ErNi₂Al₃ (space group P6/mmm) by DFT-r2SCAN => imaginary part of the interband dielectric function at 3 eV 12, imaginary part of the interband dielectric function at 5 eV 8.4
Ni$_5$Te (space group C2/m) by DFT-r2SCAN => mean Bader charge on nickel atoms -0.02 e, mean Bader charge on tellurium atoms 0.08 e